LDA gives perovskite BaTiO3 with 2 Sr for Ba and 2 Zr for Ti in 8 formula units (one quasi-random cell, stress-free, space group Cm, pseudocubic axes a ≤ b ≤ c) (remark: not checked against measurements; the cell is polar, so this may be a frozen ferroelectric's response; its symmetry isn't settled; includes local shifts around the defects) an ionic polarisation using formal charges of 20.6 μC/cm2.
PBEsol gives perovskite SrTiO$_{3}$:Pb (6 Pb_Sr per 8 f.u.) (one quasi-random atomic arrangement, vanishing stress tensor, symmetry P4mm, pseudo-cubic axes a, b, c from shortest to longest) (remark: not checked against measurements; the cell is polar, so this may be a frozen ferroelectric's response; omits the quantum motion that keeps real SrTiO3 non-polar; includes local shifts around the defects) an ionic polarisation using formal charges of 48.8 μC/cm2.
r2SCAN+rVV10 gives perovskite BaZrO$_{3}$:Cd (1 Cd_Ba per 8 f.u.) (stress-free cell, Pm, pseudocubic setting with a ≤ b ≤ c) (remark: not checked against measurements; the cell is polar, so this may be a frozen ferroelectric's response; includes local shifts around the defects) an ionic polarisation using formal charges of 9.5 μC/cm2.
PBEsol predicts that perovskite SrZrO3 with 2 Y for Sr and 1 Sr vacancy in 8 formula units (lowest arrangement found, stress-free, space group Pm, pseudocubic axes a ≤ b ≤ c) (remark: not checked against measurements; the cell is polar, so this may be a frozen ferroelectric's response; includes local shifts around the defects) has an ionic polarisation using formal charges of 13.4 μC/cm2.
LDA predicts that perovskite SrZrO$_{3}$ with Sr partly replaced by 1 Bi and 1 K in 8 formula units (most stable of the arrangements considered, mechanically free, symmetry Pm, pseudocubic a, b, c from shortest to longest) (remark: not checked against measurements; functionals give different space groups; the cell is polar, so this may be a frozen ferroelectric's response; includes local shifts around the defects) has an ionic polarisation using formal charges of 5.8 μC/cm2.
r2SCAN+rVV10 gives perovskite BaTiO3 with 1 La for Ba and 1 Na for Ba in 8 formula units (lowest arrangement found, stress-free, space group Cm, pseudocubic axes a ≤ b ≤ c) (remark: not checked against measurements; the cell is polar, so this may be a frozen ferroelectric's response; includes local shifts around the defects) an ionic polarisation using formal charges of 21.6 μC/cm2.
LDA gives BaTiO$_{3}$ in the perovskite structure with 1 La and 1 Ga substituting for Ba and Ti, respectively, per 8 f.u. (one quasi-random atomic arrangement, vanishing stress tensor, symmetry R3m, pseudo-cubic axes a, b, c from shortest to longest) (remark: not checked against measurements; the cell is polar, so this may be a frozen ferroelectric's response; includes local shifts around the defects) an ionic polarisation using formal charges of 11.0 μC/cm2.
r2SCAN+rVV10 gives Pb-doped Sr$_{5}$Ti$_{4}$O$_{13}$ (Ruddlesden-Popper phase, 1 Sr replaced per 2 formula units) (stress-free, space group P1, the ideal Ruddlesden-Popper cell's axes a ≤ b) (remark: not checked against measurements; the cell is polar, so this may be a frozen ferroelectric's response; includes local shifts around the defects) an ionic polarisation using formal charges of 4.7 μC/cm2.
LDA predicts that CaTiO$_{3}$ in the perovskite structure with 1 Na and 1 F substituting for Ca and O, respectively, per 8 f.u. (most stable of the arrangements considered, mechanically free, symmetry Pm, pseudocubic a, b, c from shortest to longest) (remark: not checked against measurements; the perovskite cell's tilts and polarity may come from its cation order; the cell is polar, so this may be a frozen ferroelectric's response; includes local shifts around the defects) has an ionic polarisation using formal charges of 10.4 μC/cm2.
PBEsol gives a rutile TiO$_{2}$ supercell (8 formula units) containing 1 oxygen vacancy and 2 Al substituting for Ti (most stable of the arrangements considered, (101) epilayer, 50% of the pseudomorphic strain on RuO$_{2}$, symmetry P1, ideal rutile lattice directions) (remark: not checked against measurements; the film keeps a shear from its dopants' order; undoped rutile TiO2 comes out much too soft; includes local shifts around the defects) an ionic polarisation using formal charges of 13.2 μC/cm2.
r2SCAN+rVV10 gives La/Li-substituted CaTiO$_{3}$ in the perovskite structure (1 Ca-site La and 1 Ca-site Li per 8 f.u.) (most stable of the arrangements considered, mechanically free, symmetry Pm, pseudocubic a, b, c from shortest to longest) (remark: not checked against measurements; the perovskite cell's tilts and polarity may come from its cation order; the cell is polar, so this may be a frozen ferroelectric's response; includes local shifts around the defects) an ionic polarisation using formal charges of 20.1 μC/cm2.